Simulation summary

Formula  Space group  Case  Method  Remark  E_f [eV/atom]
MoSe3  Cmcm  -  hybrid DFT (HSE06)  doubtful: it includes the strain energy of another functional's geometry  0.0
monoclinic CdSbO2F  P21/m  free-standing 2D crystal, 1L  r2SCAN+D4  -  -1.5
monoclinic PdPtNi2Si4  Pm  -  DFT (PBEsol)  -  -0.6
CaPtAl  Pnma  -  r2SCAN+D3(BJ)-ATM+SOC  doubtful: it includes the strain energy of another functional's geometry  -1.0